crystal & system & theory & remark & isotropic ⁶⁷Zn hyperfine coupling [MHz] & principal ⁶⁷Zn hyperfine value (smallest in size) [MHz] & principal ⁶⁷Zn hyperfine value (middle in size) [MHz] & principal ⁶⁷Zn hyperfine value (largest in size) [MHz] \\
\hline
amorphous multicomponent oxide with In, Ga and Zn cations in a mole ratio of 5:1:6 & Zn atom (neighbours O at 1.87, 1.88 and 1.92 Å; nearest metal Zn at 3.03 Å; 2.02 Å from the defect) at an O vacancy (charge +1; the missing O was bonded to 1 In, 1 Ga and 2 Zn; nearest metals Ga at 1.7 Å, Zn at 1.8 Å, Zn at 2.0 Å, In at 2.6 Å and Zn at 3.3 Å) & HSE06 on r²SCAN geometries & not checked against measurements; a learned potential made the glass; the isotropic part lacks core polarization; this form is never the stable one in HSE06 & 14.3 & 10.1 & 11.1 & 21.7 \\
amorphous Ga-Zn oxide (Ga:Zn = 1:2) & Zn atom (neighbours O at 1.92, 1.99, 2.02 and 2.04 Å; H at 1.74 Å; nearest metal Zn at 2.82 Å; 1.74 Å from the defect) at interstitial H (charge 0; as H on metal; nearest metals Zn at 1.7 Å, Zn at 1.8 Å, Zn at 1.9 Å, Zn at 2.8 Å and Zn at 3.5 Å) & LAK on r²SCAN geometries & a learned potential made the glass; the structure isn't a minimum in HSE06; the isotropic part lacks core polarization; this form is never the stable one in HSE06 & -31.6 & -23.1 & -27.0 & -44.6 \\
a-GaZnO (Ga:Zn = 1:5) & Zn atom (neighbours O at 1.92, 1.92 and 2.01 Å; nearest metal Zn at 2.53 Å; 2.18 Å from the defect) at an O vacancy (charge +1; the missing O was bonded to 5 Zn; nearest metals Zn at 2.2 Å, Zn at 2.2 Å, Zn at 2.3 Å, Zn at 2.4 Å and Zn at 2.7 Å) & r²SCAN & not checked against measurements; a learned potential made the glass; it may ionize in a larger cell; the isotropic part lacks core polarization; this form is never the stable one in HSE06 & 144 & 134 & 137 & 162 \\
a-InZnO (In:Zn = 1:2) & Zn atom (neighbours O at 1.93, 1.99 and 2.02 Å; nearest metal In at 2.80 Å; 1.91 Å from the defect) at an O vacancy (charge +1; the missing O was bonded to 4 Zn; nearest metals Zn at 1.9 Å, Zn at 1.9 Å, Zn at 2.0 Å, Zn at 2.4 Å and Zn at 3.4 Å) & LAK on r²SCAN geometries & not checked against measurements; a learned potential made the glass; it may ionize in a larger cell; the isotropic part lacks core polarization; this form is never the stable one in HSE06 & 99.0 & 93.0 & 95.0 & 109 \\
melt-quenched amorphous InGaZnO$_{4}$ (quench rate 270 K/ps) & Zn atom (neighbours O at 1.88, 2.02, 2.04 and 2.13 Å; H at 1.70 Å; nearest metal Zn at 2.71 Å; 1.7 Å from the defect) at interstitial H (charge 0; as H on metal; nearest metals Zn at 1.7 Å, Zn at 1.7 Å, Zn at 2.6 Å, Zn at 2.7 Å and Zn at 3.0 Å) & LAK on r²SCAN geometries & a learned potential made the glass; the isotropic part lacks core polarization; this form is never the stable one in HSE06 & -19.8 & -6.1 & -17.1 & -36.1 \\
amorphous multicomponent oxide with In, Ga and Zn cations in a mole ratio of 1:1:4 & Zn atom (neighbours O at 1.88, 1.97, 2.03 and 2.17 Å; H at 1.83 Å; nearest metal Zn at 2.84 Å; 1.83 Å from the defect) at interstitial H (charge 0; as H on metal; nearest metals Zn at 1.8 Å, Zn at 2.1 Å, Ga at 2.4 Å, Zn at 2.4 Å and Zn at 2.9 Å) & HSE06 on r²SCAN geometries & a learned potential made the glass; the isotropic part lacks core polarization; this form is never the stable one in HSE06 & -35.0 & -21.6 & -36.5 & -46.9 \\
amorphous In-Ga-Zn oxide (In:Ga:Zn = 1:3:6) & Zn atom (neighbours O at 1.94, 1.97, 1.97 and 2.15 Å; nearest metal Ga at 2.73 Å; 2.83 Å from the defect) at an O vacancy (charge +1; the missing O was bonded to 1 In, 1 Ga and 2 Zn; nearest metals Zn at 1.8 Å, Zn at 1.9 Å, Ga at 2.3 Å, In at 2.5 Å and Zn at 2.8 Å) & LAK on r²SCAN geometries & not checked against measurements; a learned potential made the glass; the isotropic part lacks core polarization; this form is never the stable one in HSE06 & -8.2 & -5.5 & -9.1 & -10.0 \\
amorphous multicomponent oxide with In, Ga and Zn cations in a mole ratio of 1:1:2 & Zn atom (neighbours O at 1.90, 1.93 and 1.98 Å; nearest metal Ga at 3.08 Å; 2.06 Å from the defect) at an O vacancy (charge +1; the missing O was bonded to 1 Ga and 3 Zn; nearest metals Ga at 1.6 Å, Zn at 2.0 Å, Zn at 2.1 Å, Zn at 2.3 Å and Zn at 3.3 Å) & LAK on r²SCAN geometries & not checked against measurements; a learned potential made the glass; the isotropic part lacks core polarization; this form is never the stable one in HSE06 & 18.1 & 13.0 & 14.0 & 27.3 \\